Crystal; Symmetry; Method; Remark; Result
B₃P₂N; Cmcm, #63; hybrid DFT (HSE06); doubtful: the cells may differ in a second way, such as a distortion that only some of them made, so their differences needn't come from the stated change; computed band gap Eg 0.4 eV
MoSi2-type Au2Al; I4/mmm; SOGGA; -; minimum optical phonon frequency ω_min at the Γ point (imaginary modes negative) 97.49 cm-1